Simulation summary

Q: What does GW (G0W0 from HSE06) give for B substituting for Ga (site 1 of 2) in ZnGa4GeN6 [Cm] (1 in 12)?
A: The calculated widest gap near the Fermi level is 2.939 eV and the calculated gap between filled and empty levels is 2.939 eV.

Q: What does r²SCAN give for YCu3Se3 [R-3]?
A: The lattice constant a is 6.949 Å and the lattice constant c is 19.82 Å.

Q: What does mTASK give for a Sc3HfPd4(11-20) slab [R-3m, rhombohedral] (9.3 Å thick film)?
A: The density of states within about 0.2 eV of the Fermi level is 0.565 states/eV per atom.

Q: What does PET-OMAD-S (machine-learned potential) give for germanium substituting for indium in Rh3In [I4/mmm, tetragonal] (site fraction 1/8)?
A: The substitution energy is -0.53 eV.

Task: estimate the r²SCAN result for CrPd4 [I4/m, tetragonal] (remark: not the ground state).
Answer: density of states within about 0.2 eV of the Fermi level 1.137 states/eV per atom, spin polarisation near the Fermi level 71.07 % and largest spin moment on one atom 3.488 μB

Q: What does PBEsol+DMFT give for Mg2HfTiP3N [C2/m, monoclinic]?
A: The largest lasting moment of a d shell in the paramagnet is 0.000 μB, the largest instantaneous moment of a d shell is 1.452 μB and the mass enhancement of the quasiparticles is 1.069.

Q: What does HISS give for MgY2CoC [P4/mmm, tetragonal]?
A: The bulk modulus is 99 GPa.

Task: estimate the HSE result for neutral antisite tin on the arsenic sublattice in CuSnAsS4 [Imma, orthorhombic] (28-site supercell).
Answer: calculated widest gap near the Fermi level 0.521 eV and calculated gap between filled and empty levels 0.000 eV

Q: What does GGA-PBEsol give for the (001) surface of ScNiAl2 [Cmcm] (10.0 Å film)?
A: The surface energy is 2.12 J/m².

Task: estimate the rev-vdW-DF2 result for Cu3SbSe4 [P-43m, cubic].
Answer: density of states within about 0.4 eV of the Fermi level 0.444 states/eV per atom

Task: estimate the HSE result for a LiCaGaN2(010) slab [P21/c, monoclinic] (6.9 Å thick film).
Answer: calculated band gap 2.64 eV

Q: What does r²SCAN give for a neutral missing gold atom (next to 2 O) in AuO [C2/c, monoclinic] (32-atom cell, O-rich growth conditions)?
A: The defect formation energy is 0.42 eV.

Q: What does vdW-DF3-opt2 give for a Sr2PdGe2(010) slab [C2/m, monoclinic] (8.8 Å thick film)?
A: The calculated band gap is 0.00 eV.

Task: estimate the GGA-PBEsol result for a neutral missing zinc atom in MgCu2Zn4 [I4/mmm, tetragonal] (relative to the pure elements, supercell of 28 atoms).
Answer: defect formation energy 0.52 eV

Task: estimate the r²SCAN result for zirconium substituting for tantalum (site 2 of 2) in SrTa2V2O11 [Cm, monoclinic] (site fraction 1/4) (remark: doubtful).
Answer: substitution energy 1.45 eV

Q: What does BEEF-vdW give for a LaCoNiP2(100) slab [I-4m2, tetragonal] (5.7 Å thick film)?
A: The density of states within about 0.2 eV of the Fermi level is 0.521 states/eV per atom.

Task: estimate the SCAN0 result for NaLaSe2 [R-3m].
Answer: calculated widest gap near the Fermi level 4.029 eV and calculated gap between filled and empty levels 4.029 eV

Q: What does r²SCAN give for a Sc3C(11-20) slab [R-3m, rhombohedral] (4.9 Å thick film)?
A: The work function is 3.16 eV.

Q: What does GGA-PBEsol give for the (001) surface of ScGaO3 [C2/c] (7.9 Å film)?
A: The electron affinity is 3.28 eV.

Q: What does GGA-PBEsol give for a TiTaMo4(100) slab [Cmmm, orthorhombic] (6.7 Å thick film)?
A: The work function is 4.67 eV.

Q: What does PBEsol+SOC give for a LiUN2(001) slab [I41/amd, tetragonal] (11.0 Å thick film)?
A: The density of states within about 0.2 eV of the Fermi level is 0.945 states/eV per atom, the largest spin moment on one atom is 0.893 μB and the largest orbital moment on one atom, in size is 1.701 μB.

Q: What does HSE give for a Ba2PbF6(001) slab [Immm, orthorhombic] (6.4 Å thick film)?
A: The mean distance to the nearest neighbour is 2.578 Å, the distance between the film's outermost nuclei is 4.069 Å and the shortest distance between two atoms is 2.567 Å.

Q: What does WC give for a Ba3Sn2(100) slab [P43212, tetragonal] (13.1 Å thick film)?
A: The calculated band gap is 0.00 eV.

Task: estimate the r²SCAN result for a Sc4AgZn5(110) slab [P4/mmm, tetragonal] (9.3 Å thick film).
Answer: work function 3.86 eV